diffusion of Ru along the Σ9 (221)[11̄0] symmetric tilt grain boundary of fcc Rh | DFT-PBEsol (remark: the same calculation in r2SCAN missed its lab check) | energy of substitutional Ru above the most favourable Ru configuration there 0.00 eV | energy of substitutional Ru paired with an Rh-site vacancy, relative to the lowest-energy Ru state there 1.62 eV | energy difference between the Ru interstitial or interstitialcy and the most stable state of Ru there 2.17 eV
migration of ruthenium in the plane of the coincidence interface between Ir(111) and the Ti-terminated (111) face of TiN, near-coincidence 16:13 cell, rotated through 13.9°, TiN layer under 0.8% and 0.8% in-plane strain | DFT-PBEsol (remark: the same calculation in r2SCAN missed its lab check; an idealized interface) | energy of substitutional Ru above the most favourable Ru configuration there 0.00 eV
Ru diffusion along the coincidence interface of Cu(111) with β-Si₃N₄(0001), near-coincidence 9:1 cell, rotated through 0°, Si₃N₄ layer under -0.3% and -0.3% in-plane strain | DFT-r2SCAN (remark: this method missed its lab check; an idealized interface) | energy of substitutional Ru above the most favourable Ru configuration there 0.00 eV | energy of substitutional Ru paired with an Cu-site vacancy, relative to the lowest-energy Ru state there 0.69 eV | energy difference between the Ru interstitial or interstitialcy and the most stable state of Ru there 0.43 eV